DFT results

crystal, symmetry, functional, bulk modulus K [GPa]
TaTi2Mo3Al2, "C2, #5", SevenNet-l3i5 (machine-learned potential), 168
Zr4SnC2Se, "P-6m2, #187", PBEsol, 148
ScV3O6, "R3, #146", MACE-MPA-0 (machine-learned potential), 190
BaAu2SiTe4, "I222, #23", MACE-MPA-0 (machine-learned potential), 23
In4AlN5, "I-4m2, #119", GFN1-xTB (tight binding), 81
PdCuSb2, "P-3m1, #164", PET-OMAD-S (machine-learned potential), 96
Mo6PtAl, Pm-3, PBEsol, 267
RhIr7, "Fm-3m, #225", PET-OMat-S (machine-learned potential), 323
LaYCu2, "P4/mmm, #123", PET-OMat-S (machine-learned potential), 61
Cu2Ga2Sn, P-3m1, PBEsol, 82
Au4Se4BrCl3, P1, HSE06+D3(BJ), 25
VTaNbC3, "P4mm, #99", PBEsol, 323